First-principles data

Ta3CoB5 (No. 155) was studied in r2SCAN, where its calculated electronic band gap equals 0.0 eV.
Within r2SCAN, CZTS (Cu2ZnSnS4) (No. 82) is found to have a calculated electronic band gap of 0.5 eV.
CsK3Ge9 (I4mm) was studied in G0W0 with spin-orbit coupling, where its calculated electronic band gap equals 2.0 eV.
Experimentally, Ta3Si (A15, Pm-3n) has a band gap of 0 eV (a metal, no gap). Ta3Si (No. 86) was studied in r2SCAN, where its calculated electronic band gap equals 0.0 eV.